DFT results

compound	case	theory	mean lattice thermal conductivity in HSE06 at 600 K [W/(m K)]	lattice thermal conductivity in its worst direction at 600 K by the Boltzmann equation in HSE06 [W/(m K)]	ratio of the best direction's lattice thermal conductivity to the worst's at 600 K by the Boltzmann equation in HSE06	mean width of the phonons, as a share of their frequency, at 600 K by the Boltzmann equation in HSE06 [%]	share of the lattice thermal conductivity that is tunnelling between modes at 600 K by the Boltzmann equation in HSE06 [%]
quicklime	temperature: 600	Boltzmann equation in the hybrid HSE06	11.25	11.25	1.00	4.30	2.16